Computed values

Task: estimate the r2SCAN+D3(BJ) result for an atomically thin sheet of ordered Sb2S0.5Te2.5 [C2/m] (N = 2 layers).
Answer: EA 4.3 eV

Q: What does PBEsol give for a thin (11-20)-oriented layer of Ga4BP4Sb (thickness t ≈ 8 Å (ordered-cell indices), N substitution at the outermost P sites)?
A: The EA is 4.2 eV.

Task: estimate the r2SCAN+rVV10 result for an atomically thin sheet of CrClBr2 [C2/m] (N = 2 layers).
Answer: EA 4.9 eV

Task: estimate the HSE06 result for the (1 1 0) face of Pb4SnSeTe4 [I4mm] (6.4-Å-thick slab).
Answer: EA 3.3 eV